Simulation summary

Within HSE06-D3//r2SCAN+rVV10, AlCl3 adsorbed on amorphous SiO2 with 4.1 Si-CH3 per nm² (coverage 0.69 per nm², intact) (remark: not checked against measurements; one small patch, and a learned potential made the glass; counts from the monomer, though the vapour can be largely dimers) is found to have an adsorption energy, negative when adsorption is favourable of -1.41 eV.